DFT results

Q: What does ωB97M-V//r2SCAN+rVV10 give for the reaction Al(py)2* + 3 F* → Al vacancy + AlF3(py)2(g) (py = pyridine) at a top Al atom (originally bonded to 5 F) on non-crystalline AlF3 (simulation cell with a 1.39 nm² cross-section parallel to the surface) (remark: not checked against measurements; a state may be metastable; one site of one small amorphous model)?
A: The desorption energy of the etch product is 4.40 eV.

Q: What does rev-vdW-DF2//r2SCAN+rVV10 give for the reaction Hf(N2H4)2* + 4 F* → Hf vacancy + HfF4(N2H4)2(g) at a top Hf atom (originally bonded to 6 F) on HfF4(100) (1.52 nm² cell) (remark: not checked against measurements)?
A: The desorption energy of the etch product is 3.63 eV.

Q: What does ωB97M-V//r2SCAN+rVV10 give for the reaction Zr(acac)3* + F* → Zr vacancy + ZrF(acac)3(g) at a top Zr atom (originally bonded to 6 F; already out on the surface, 6.4 Å from its lattice site) on fluorinated (-111) facet of m-ZrO2 carrying 18.0 F per square nanometre (restructured surface, 1.33 nm² supercell) (remark: not checked against measurements; crowded by its periodic images; the surface has many rebuilt forms, and lower ones may exist; the surface is metastable, as it has a lower form)?
A: The desorption energy of the etch product is 4.17 eV.